First-principles data

According to DD-PBE0 on HSE06 geometries, the S–C complex (S(N)–C(N)) in AlN (charge +1, spin 1/2, about Cs symmetry, nucleus: Al with 4 N at 1.88 to 1.90 Å, 4.76 Å from the atom with the most spin, mean of 2 alike) (remark: the isotropic part lacks core polarization) has an isotropic component of the aluminum-27 hyperfine interaction of 3.86 MHz and a b(²⁷Al) = (A∥ − A_iso)/2 of 1.03 MHz.